Computed values

| compound | space group | method | result |
|---|---|---|---|
| CaCuSi (calcium copper silicide) | P63/mmc | DFT-PBEsol | ω_ln 17.0 meV; intrinsic London penetration depth 45 nm; coherence length ξ of the defect-free superconductor 581 nm; superconducting gap variation over the Fermi surface 79 %; λ_ep⟨(ħω)²⟩ 193 meV² |
| CuIn intermetallic | P6/mmm | DFT-PBEsol | ω_ln 10.6 meV; λ_ep⟨(ħω)²⟩ 60 meV² |
| NaAu | R-3m | DFT-PBEsol | ω_ln 7.5 meV; λ_ep⟨(ħω)²⟩ 30 meV² |
| InPb3 intermetallic | Pm-3m | DFT-PBEsol | ω_ln 5.1 meV; intrinsic London penetration depth 35 nm; coherence length ξ of the defect-free superconductor 140 nm; superconducting gap variation over the Fermi surface 31 %; λ_ep⟨(ħω)²⟩ 46 meV² |
| Ba2Bi intermetallic | I4/mmm | DFT-PBEsol | ω_ln 5.6 meV; intrinsic London penetration depth 122 nm; coherence length ξ of the defect-free superconductor 632 nm; λ_ep⟨(ħω)²⟩ 20 meV² |
| BaSr2 intermetallic | Immm | DFT-PBEsol | ω_ln 5.3 meV; λ_ep⟨(ħω)²⟩ 5 meV² |
| ScBeSiAs | P4/nmm | DFT-PBEsol | ω_ln 26.1 meV; λ_ep⟨(ħω)²⟩ 203 meV² |
| Ti3Al | P63/mmc | DFT-PBEsol | ω_ln 21.9 meV; λ_ep⟨(ħω)²⟩ 125 meV² |
| ThAsS | P4/nmm | DFT-PBEsol | ω_ln 13.8 meV; λ_ep⟨(ħω)²⟩ 90 meV² |
| AcAlSi (actinium aluminum silicide) | P-6m2 | DFT-PBEsol | ω_ln 17.9 meV; λ_ep⟨(ħω)²⟩ 94 meV² |
| PdH | F-43m | DFT-PBEsol | ω_ln 19.7 meV; λ_ep⟨(ħω)²⟩ 1462 meV² |
| NaAl2Si2 (sodium aluminum silicide) | P-3m1 | DFT-PBEsol | ω_ln 15.6 meV; intrinsic London penetration depth 61 nm; coherence length ξ of the defect-free superconductor 876 nm; λ_ep⟨(ħω)²⟩ 243 meV² |
| Li2Rh | P6/mmm | DFT-PBEsol | ω_ln 18.4 meV; λ_ep⟨(ħω)²⟩ 132 meV²; thermodynamic critical field μ₀H_c(T = 0 K) 0 mT |
| LiZrRuGe (lithium zirconium ruthenium germanide) | F-43m | DFT-PBEsol | ω_ln 17.2 meV; intrinsic London penetration depth 65 nm; coherence length ξ of the defect-free superconductor 18 nm; superconducting gap variation over the Fermi surface 17 %; λ_ep⟨(ħω)²⟩ 381 meV²; thermodynamic critical field μ₀H_c(T = 0 K) 210 mT |
| Tc2OsC (technetium osmium carbide) | P-6m2 | DFT-PBEsol | ω_ln 30.0 meV; intrinsic London penetration depth 36 nm; coherence length ξ of the defect-free superconductor 1907 nm; λ_ep⟨(ħω)²⟩ 616 meV² |
| Sr2ZnSi3 | Imm2 | DFT-PBEsol | ω_ln 16.9 meV; intrinsic London penetration depth 67 nm; coherence length ξ of the defect-free superconductor 608 nm; superconducting gap variation over the Fermi surface 76 %; λ_ep⟨(ħω)²⟩ 228 meV² |
| Li3MgSi2 (lithium magnesium silicide) | R3m | DFT-PBEsol | ω_ln 20.9 meV; λ_ep⟨(ħω)²⟩ 215 meV² |
| Li3ZrP2 | P-3m1 | DFT-PBEsol | ω_ln 18.3 meV; intrinsic London penetration depth 56 nm; coherence length ξ of the defect-free superconductor 483 nm; superconducting gap variation over the Fermi surface 69 %; λ_ep⟨(ħω)²⟩ 285 meV² |